Computed values

According to BEEF-vdW, a neutral Mn-on-Pd antisite (Mn_Pd) (4-fold site) in Pd₃MnCa₂As₄ in P4̄m2 (30-site supercell, all Δμ = 0 relative to the elemental phases) (remark: doubtful: it includes the strain energy of another functional's geometry) has an energy of formation of 0.9 eV.